crystal; space group; functional; result; expt.
BaCuSF; P4/nmm; r²SCANh; "calculated minimum direct band gap 2.60 eV; density ρ 5.51 g/cm^3; E_compound − E_competing phases -17 meV per atom"; band gap = 3.2 eV (P4/nmm, 298 K, bulk, undoped)
Zn2BeO3; Cmc21, #36; GGA-PBE; calculated minimum direct band gap 2.07 eV; -